α-cristobalite SiO<sub>2</sub>(101) with a single-silanol density of 4.9 nm⁻², band of the O-H stretch of weakly hydrogen-bonded OH bonded to Si (the lower in wavenumber of 2 such; one mode per cell) at the reacting site before the step O-HfI3* + H2S → O-HfI2(SH)* + HI (earlier: HfI4 binds at O-H and loses I as HI), 1.6 nm² cell | rev-vdW-DF2 | avg. bond length (stretching bonds) 0.982 Å
C on O's site near the interface of amorphous SiO2 on amorphous InGaZnO4 (model 2), 3.4 Å into the amorphous InGaZnO4 from interface 2 | TASK (remark: one site in one model; a metastable level in HSE06; the glass itself may hold the carrier; includes a wider rearrangement of the stack; the same calculation in HSE06 missed its lab check) | +2/+1 CTL referenced to the VBM of amorphous InGaZnO<sub>4</sub> 1.77 eV | +1/0 CTL referenced to the VBM of amorphous InGaZnO<sub>4</sub> 2.00 eV